Computed values

crystal	symmetry	system	functional	remark	result
MnFe5Ga6	#71	-	DFT-PBEsol	not the ground state	formation energy -0.1 eV/atom
Li3MgW2Pd18	#107	-	r2SCAN+rVV10	-	N(E) within ~0.4 eV of E_F 0.747 states/eV per atom
Be2Mg3Se2Te3	#160	-1% biaxial strain in the (0001) plane	DFT-HSE06	-	a 4.119 Å; unit-cell parameter c 52.74 Å; calculated density 4.061 g cm⁻³; average distance from each atom to its closest neighbor 2.498 Å; shortest Te–neighbor distance in the first coordination shell 2.415 Å; d_max from Te to its first coordination shell 2.786 Å
Cd5Cu	#123	-	PET-OMAD-S (machine-learned potential)	-	volume 19 Å³ per atom
Ba2GaO3Br	#129	at 3 GPa	DFT-r2SCAN	-	volume 18 Å³ per atom
Cs4HfO4	#12	-	DFT-PBEsol	doubtful	hole effective mass (harmonic mean over directions) 3.802 mₑ
BiSbTe	P4/nmm	-	DFT-HSE06	-	calculated band gap 0.0 eV
trirutile MgBi2O6	-	+1% biaxial strain in the (001) plane	MACE-MPA-0 (machine-learned potential)	-	ΔE vs. the undeformed cell 1.470 meV/atom; half-trace of the in-plane stress tensor (compression negative) 1.744 GPa